First-principles data

At the HSE06 + spin-orbit coupling level, electrons in cubic CaF2 [Fm-3m] shows a thermopower at 300 K for a doping level of 1e+18 cm⁻³ of -417 μV/K, a thermopower at 300 K for a doping level of 1e+19 cm⁻³ of -226 μV/K and a thermopower at 300 K for a doping level of 1e+20 cm⁻³ of -75 μV/K.
At the r2SCAN+rVV10 level, orthorhombic AuF2 [Cmce] shows a cV(298 K) of 0.286 J/g·K.
At the PBEsol + spin-orbit coupling level, orthorhombic LaRhIr [Imma] shows a Drude plasma frequency of 2.5 eV, a ⟨v_F²⟩^(1/2) of 0.29 ×10⁶ m/s, a logarithmic average phonon frequency ω_log of 12 meV, an Allen–Dynes root-mean-square phonon frequency ω2 of 14 meV, a λ⟨ω²⟩ of 70 meV² and a median phonon energy weighted by α²F(ω)/ω of 12 meV.
At the r2SCAN+U level, triclinic NiV(BO3)2 [P-1] shows a one-dimensional rms displacement of Ni atoms at 298 K of 0.064 Å, a one-dimensional rms displacement of V atoms at 298 K of 0.057 Å, a one-dimensional rms displacement of B atoms at 298 K of 0.066 Å and a one-dimensional rms displacement of O atoms at 298 K of 0.070 Å.
At the r2SCAN+rVV10 level, BaYAgTe2S [Cmcm] (remark: without LO-TO splitting) shows a highest phonon wavenumber at q = 0 (without LO–TO splitting) of 239 cm⁻¹.
At the HSE06 + spin-orbit coupling level, electrons in Pb2(BO3)Br [P321] shows a thermopower at 300 K for a doping level of 1e+18 cm⁻³ of -596 μV/K, a thermopower at 300 K for a doping level of 1e+19 cm⁻³ of -399 μV/K, a thermopower at 300 K for a doping level of 1e+20 cm⁻³ of -212 μV/K and a thermopower at 300 K for a doping level of 1e+21 cm⁻³ of -73 μV/K.
According to HSE06 + spin-orbit coupling, electrons in cubic YCu4In [F-43m] has a thermopower at 900 K for a doping level of 1e+18 cm⁻³ of 18 μV/K, a thermopower at 900 K for a doping level of 1e+19 cm⁻³ of 12 μV/K and a thermopower at 900 K for a doping level of 1e+20 cm⁻³ of -40 μV/K.
According to r2SCAN + spin-orbit coupling, HgCd4S5 [R3m] (remark: The undoped crystal's own electrons and holes change the coefficient by 10 μV/K or more up to 10¹⁸ per cm³ at 900 K, and the second set's often at heavier doping and lower temperature too. Those values hang on the gap, and on giving electrons and holes the same relaxation time. r2SCAN usually makes a gap too narrow. HSE06 gives these bands a gap of 1.54 eV) has a conductivity-to-relaxation-time ratio (undoped, a direction, 600 K) of 0.00059 ×10¹⁸ per Ω m s, a conductivity-to-relaxation-time ratio (undoped, a direction, 900 K) of 0.021 ×10¹⁸ per Ω m s, a σc/τ (undoped, 600 K) of 0.00042 ×10¹⁸ per Ω m s and a σc/τ (undoped, 900 K) of 0.014 ×10¹⁸ per Ω m s.
According to r2SCAN+U, Ba2FeRuO6 [Fm-3m] (at 300 K) has a heat-carrier mean free path (median) of 14 nm, a median speed of heat-carrying phonons of 3.1 km/s and a median relaxation time of heat-carrying phonons of 5.5 ps.
According to r²SCAN, SrRh2Sn2 [P4/nmm] has a ħω_ph at 50% of cumulative ρ(77 K) of 7.9 meV.
At the r²SCAN level, orthorhombic ordered Ga0.2Al0.8P [Imm2] shows an RMS displacement per Cartesian direction of Al atoms at 0 K of 5.1 pm, an RMS displacement per Cartesian direction of Al atoms at 300 K of 8.5 pm, an RMS displacement per Cartesian direction of P atoms at 0 K of 4.8 pm, an RMS displacement per Cartesian direction of P atoms at 300 K of 8.0 pm, an RMS displacement per Cartesian direction of Ga atoms at 0 K of 4.2 pm and an RMS displacement per Cartesian direction of Ga atoms at 300 K of 8.5 pm.
At the r²SCAN level, FeAsP [Pmn21] (at 600 K) shows a heat-carrier mean free path (median) of 24 nm, a median speed of heat-carrying phonons of 3.4 km/s and a median relaxation time of heat-carrying phonons of 7.2 ps.